First-principles data

Within r2SCAN, Sr2Cu4BiSb3 (P-4m2) is found to have an unscreened intraband plasma energy of 4.61 eV, a minimum unscreened plasma energy over polarizations of 2.31 eV, an energy of the lowest plasmon mode of 13.05 eV, a solar absorptance αs (opaque) of 49 %, a VLT (10 nm film) of 31 % and an energy width ΔE of the hyperbolic window of 0.56 eV.

Within r2SCAN, hexagonal SrPd₆Si₄ (P6̄m2, #187) is found to have an unscreened intraband plasma energy of 3.89 eV, a minimum unscreened plasma energy over polarizations of 3.21 eV, an energy of the lowest plasmon mode of 17.07 eV, a plasmonic quality factor −ε1/ε2 at 633 nm of 0.30, a solar absorptance αs (opaque) of 40 % and a VLT (10 nm film) of 36 %.

Within r2SCAN, HfMoSn4 (I4/mcm) is found to have an unscreened intraband plasma energy of 2.65 eV, an energy of the lowest plasmon mode of 15.42 eV, a solar absorptance αs (opaque) of 44 %, a VLT (10 nm film) of 18 %, an energy width ΔE of the hyperbolic window of 0.00 eV and a mean imaginary part of the interband dielectric function from 800 to 2500 nm of 32.

Within r2SCAN, tetragonal ScRh₄ZnAl₂ (P4/mmm, #123) is found to have an unscreened intraband plasma energy of 4.00 eV, an energy of the lowest plasmon mode of 17.72 eV, a solar absorptance αs (opaque) of 47 %, a VLT (10 nm film) of 24 %, an energy width ΔE of the hyperbolic window of 0.00 eV and a mean imaginary part of the interband dielectric function from 800 to 2500 nm of 26.

orthorhombic Mg₂GaGe (Amm2, #38) was studied in r2SCAN, where its unscreened intraband plasma energy equals 4.77 eV, its minimum unscreened plasma energy over polarizations equals 3.90 eV, its energy of the lowest plasmon mode equals 13.99 eV, its solar absorptance αs (opaque) equals 47 %, its VLT (10 nm film) equals 15 % and its energy width ΔE of the hyperbolic window equals 0.46 eV.

Within r2SCAN, rhombohedral SrCaMg₂Ag₄ (R3̄m, #166) is found to have an unscreened intraband plasma energy of 6.00 eV, a minimum unscreened plasma energy over polarizations of 4.45 eV, an energy of the lowest plasmon mode of 8.29 eV, a plasmonic quality factor −ε1/ε2 at 633 nm of 1.9, a solar absorptance αs (opaque) of 21 % and a VLT (10 nm film) of 50 %.

Within r2SCAN, tetragonal TiMnCo₂Rh₂Al₂ (P4̄m2, #115) is found to have an unscreened intraband plasma energy of 2.28 eV, a minimum unscreened plasma energy over polarizations of 1.60 eV, an energy of the lowest plasmon mode of 17.55 eV, a solar absorptance αs (opaque) of 48 %, a VLT (10 nm film) of 17 % and an energy width ΔE of the hyperbolic window of 0.00 eV.

rhombohedral La₂Ru₃Si (R3̄m, #166) was studied in r2SCAN, where its unscreened intraband plasma energy equals 3.44 eV, its energy of the lowest plasmon mode equals 12.24 eV, its plasmonic quality factor −ε1/ε2 at 633 nm equals 0.25, its solar absorptance αs (opaque) equals 39 %, its VLT (10 nm film) equals 21 % and its energy width ΔE of the hyperbolic window equals 0.00 eV.

Within r2SCAN, monoclinic CaLa₂Ni₄Al₂ (C2/m, #12) is found to have an unscreened intraband plasma energy of 3.26 eV, a minimum unscreened plasma energy over polarizations of 2.56 eV, an energy of the lowest plasmon mode of 12.40 eV, a plasmonic quality factor −ε1/ε2 at 633 nm of 0.10, a solar absorptance αs (opaque) of 41 % and a VLT (10 nm film) of 26 %.

orthorhombic Ta₆NiRh₅ (Immm, #71) was studied in r2SCAN, where its unscreened intraband plasma energy equals 6.18 eV, its minimum unscreened plasma energy over polarizations equals 5.92 eV, its energy of the lowest plasmon mode equals 14.57 eV, its solar absorptance αs (opaque) equals 35 %, its VLT (10 nm film) equals 15 % and its energy width ΔE of the hyperbolic window equals 0.00 eV.

Within r2SCAN, orthorhombic Y₆Ag₅Sn (Immm, #71) is found to have an unscreened intraband plasma energy of 3.01 eV, a minimum unscreened plasma energy over polarizations of 2.57 eV, an energy of the lowest plasmon mode of 11.53 eV, a plasmonic quality factor −ε1/ε2 at 633 nm of 0.12, a solar absorptance αs (opaque) of 46 % and a VLT (10 nm film) of 41 %.

Within r2SCAN, orthorhombic Ca₂Co₂RhIr₂B₄ (Fmmm, #69) is found to have an unscreened intraband plasma energy of 3.12 eV, a minimum unscreened plasma energy over polarizations of 2.87 eV, an energy of the lowest plasmon mode of 15.13 eV, a solar absorptance αs (opaque) of 50 %, a VLT (10 nm film) of 33 % and an energy width ΔE of the hyperbolic window of 0.00 eV.

Within r2SCAN, tetragonal Ba₂Pt₄In₃Ge (P4̄m2, #115) is found to have an unscreened intraband plasma energy of 3.85 eV, a minimum unscreened plasma energy over polarizations of 2.38 eV, an energy of the lowest plasmon mode of 10.75 eV, a plasmonic quality factor −ε1/ε2 at 633 nm of 0.68, a solar absorptance αs (opaque) of 37 % and a VLT (10 nm film) of 37 %.

Within r2SCAN, trigonal Pd₂AuSn₂ (P3m1, #156) is found to have an unscreened intraband plasma energy of 5.14 eV, a minimum unscreened plasma energy over polarizations of 4.05 eV, an energy of the lowest plasmon mode of 12.59 eV, a plasmonic quality factor −ε1/ε2 at 633 nm of 0.49, a solar absorptance αs (opaque) of 37 % and a VLT (10 nm film) of 25 %.

Within r2SCAN, tetragonal HgInF (P4/nmm, #129) is found to have an unscreened intraband plasma energy of 3.16 eV, a minimum unscreened plasma energy over polarizations of 1.61 eV, an energy of the lowest plasmon mode of 0.96 eV, an interband absorption edge of 1.57 eV, an extent of the optically clear region above the plasmon energy of 0.62 eV and a solar absorptance αs (opaque) of 58 %.

tetragonal TiNbMoZn (P4mm, #99) was studied in r2SCAN, where its unscreened intraband plasma energy equals 4.11 eV, its minimum unscreened plasma energy over polarizations equals 3.93 eV, its energy of the lowest plasmon mode equals 15.56 eV, its solar absorptance αs (opaque) equals 41 %, its VLT (10 nm film) equals 18 % and its energy width ΔE of the hyperbolic window equals 0.00 eV.

orthorhombic LiCa₂Si₃ (Pnnm, #58) was studied in r2SCAN, where its unscreened intraband plasma energy equals 2.53 eV, its minimum unscreened plasma energy over polarizations equals 0.61 eV, its energy of the lowest plasmon mode equals 14.04 eV, its solar absorptance αs (opaque) equals 60 %, its VLT (10 nm film) equals 32 % and its energy width ΔE of the hyperbolic window equals 0.69 eV.

RhNb3Se6 (P6322) was studied in r2SCAN, where its unscreened intraband plasma energy equals 1.36 eV, its minimum unscreened plasma energy over polarizations equals 1.26 eV, its energy of the lowest plasmon mode equals 21.45 eV, its solar absorptance αs (opaque) equals 58 %, its VLT (10 nm film) equals 36 % and its energy width ΔE of the hyperbolic window equals 0.00 eV.

Within r2SCAN, Gd2RuOsP2O2 (P-4m2) is found to have an unscreened intraband plasma energy of 2.95 eV, a minimum unscreened plasma energy over polarizations of 0.35 eV, an energy of the lowest plasmon mode of 17.47 eV, a solar absorptance αs (opaque) of 61 %, a VLT (10 nm film) of 31 % and an energy width ΔE of the hyperbolic window of 0.42 eV.

Sr2PdAg3In4 (P-4m2) was studied in r2SCAN, where its unscreened intraband plasma energy equals 5.20 eV, its minimum unscreened plasma energy over polarizations equals 3.70 eV, its energy of the lowest plasmon mode equals 9.63 eV, its plasmonic quality factor −ε1/ε2 at 633 nm equals 1.5, its solar absorptance αs (opaque) equals 27 % and its VLT (10 nm film) equals 41 %.

Within r2SCAN, orthorhombic CeNi₅B₂ (Immm, #71) is found to have an unscreened intraband plasma energy of 3.16 eV, a minimum unscreened plasma energy over polarizations of 2.39 eV, an energy of the lowest plasmon mode of 10.41 eV, a plasmonic quality factor −ε1/ε2 at 633 nm of 0.25, a solar absorptance αs (opaque) of 36 % and a VLT (10 nm film) of 17 %.

hexagonal EuAgBi (P6₃/mmc, #194) was studied in r2SCAN+rVV10, where its unscreened intraband plasma energy equals 1.62 eV, its minimum unscreened plasma energy over polarizations equals 1.15 eV, its energy of the lowest plasmon mode equals 11.58 eV, its solar absorptance αs (opaque) equals 55 %, its VLT (10 nm film) equals 17 % and its energy width ΔE of the hyperbolic window equals 0.00 eV.

cubic CaIrAs (P2₁3, #198) was studied in r2SCAN, where its unscreened intraband plasma energy equals 2.67 eV, its energy of the lowest plasmon mode equals 13.42 eV, its solar absorptance αs (opaque) equals 49 %, its VLT (10 nm film) equals 22 % and its mean imaginary part of the interband dielectric function from 800 to 2500 nm equals 24.

Within r2SCAN, Zr2GaP (P21/m) is found to have an unscreened intraband plasma energy of 3.36 eV, a minimum unscreened plasma energy over polarizations of 2.99 eV, an energy of the lowest plasmon mode of 17.74 eV, a solar absorptance αs (opaque) of 45 %, a VLT (10 nm film) of 25 % and an energy width ΔE of the hyperbolic window of 0.00 eV.

orthorhombic TiPt₃ (Pmmn, #59) was studied in r2SCAN, where its unscreened intraband plasma energy equals 3.14 eV, its minimum unscreened plasma energy over polarizations equals 2.91 eV, its solar absorptance αs (opaque) equals 40 %, its VLT (10 nm film) equals 12 %, its energy width ΔE of the hyperbolic window equals 0.00 eV and its mean imaginary part of the interband dielectric function from 800 to 2500 nm equals 42.

Within r2SCAN, Y4Ir3Pd (P4/mmm) is found to have an unscreened intraband plasma energy of 4.80 eV, a minimum unscreened plasma energy over polarizations of 4.57 eV, an energy of the lowest plasmon mode of 10.81 eV, a plasmonic quality factor −ε1/ε2 at 633 nm of 0.67, a solar absorptance αs (opaque) of 38 % and a VLT (10 nm film) of 43 %.

tetragonal Y₃ScMg₁₂ (P4/mmm, #123) was studied in r2SCAN, where its unscreened intraband plasma energy equals 4.43 eV, its energy of the lowest plasmon mode equals 11.29 eV, its plasmonic quality factor −ε1/ε2 at 633 nm equals 0.53, its solar absorptance αs (opaque) equals 35 %, its VLT (10 nm film) equals 40 % and its energy width ΔE of the hyperbolic window equals 0.00 eV.

hexagonal Ca₂Pt₃Si (P6₃/mmc, #194) was studied in r2SCAN, where its unscreened intraband plasma energy equals 3.66 eV, its minimum unscreened plasma energy over polarizations equals 2.57 eV, its energy of the lowest plasmon mode equals 12.67 eV, its plasmonic quality factor −ε1/ε2 at 633 nm equals 0.18, its solar absorptance αs (opaque) equals 41 % and its VLT (10 nm film) equals 30 %.

Within r2SCAN, monoclinic Zr₄Rh₃Pd (Pm, #6) is found to have an unscreened intraband plasma energy of 3.14 eV, a minimum unscreened plasma energy over polarizations of 3.01 eV, an energy of the lowest plasmon mode of 12.88 eV, a solar absorptance αs (opaque) of 45 %, a VLT (10 nm film) of 22 % and an energy width ΔE of the hyperbolic window of 0.00 eV.

Within r2SCAN, tetragonal YSc₂AgN (P4/mmm, #123) is found to have an unscreened intraband plasma energy of 2.33 eV, a minimum unscreened plasma energy over polarizations of 1.96 eV, an energy of the lowest plasmon mode of 12.46 eV, a solar absorptance αs (opaque) of 55 %, a VLT (10 nm film) of 34 % and an energy width ΔE of the hyperbolic window of 0.00 eV.

hexagonal Sc₃AgAl₃Si₂ (P6̄2m, #189) was studied in r2SCAN, where its unscreened intraband plasma energy equals 3.31 eV, its minimum unscreened plasma energy over polarizations equals 2.25 eV, its energy of the lowest plasmon mode equals 15.36 eV, its solar absorptance αs (opaque) equals 45 %, its VLT (10 nm film) equals 20 % and its energy width ΔE of the hyperbolic window equals 0.00 eV.

rhombohedral Pt₂AsTe (R3m, #160) was studied in r2SCAN+rVV10, where its unscreened intraband plasma energy equals 5.99 eV, its minimum unscreened plasma energy over polarizations equals 4.38 eV, its energy of the lowest plasmon mode equals 16.01 eV, its plasmonic quality factor −ε1/ε2 at 633 nm equals 0.64, its solar absorptance αs (opaque) equals 33 % and its VLT (10 nm film) equals 25 %.